Computed values

orthorhombic CNb2Ti in Pmn21
functional: MS0
remark: doubtful: it includes the strain energy of another functional's geometry
energy relative to the composition-weighted average of Nb3C and Ti3C in their Pmmn forms: 4.619 meV atom⁻¹